| Crystal | Symmetry | System | expt. | Theory | Result |
|---|---|---|---|---|---|
| BiSbTe3 | R3m | sheet, 1 layer | - | PBE+D3 | valence band maximum below the vacuum level 5.13 eV |
| Cd2ZnS3 | P3m1 | In substituting for Cd (site 1 of 2), 1 in 8 | - | PBE | ΔE_sub 0.92 eV |
| thallium(I) oxide | R-3m | isolated sheet, 1L | - | r²SCAN+D4 | valence band maximum below the vacuum level 5.02 eV |
| C1 N1 Nb1 Ti1 | P4/mmm | (110) slab, slab thickness = 6.6 Å | - | PBE | calculated electronic band gap 0.00 eV |
| NaCrSe2 | R-3m | (11-20) surface, 7.4 Å film | - | r²SCAN+rVV10 | net magnetization 0.75 μB/atom |
| NaLiGe2Ta2O10 | C2 | - | - | PBEsol | directionally averaged hole effective mass (harmonic mean) 4.393 m_e |
| Ge1 Si2 Sn1 | R3m | (11-20) slab, 6.1-Å-thick slab passivated with hydrogen | - | PBEsol | valence band maximum below the vacuum level 4.72 eV |
| potassium fluoride | Fm-3m | - | band gap = 11.0 eV (NaCl structure, approximate value) | HSE06 | calculated electronic band gap 8.36 eV |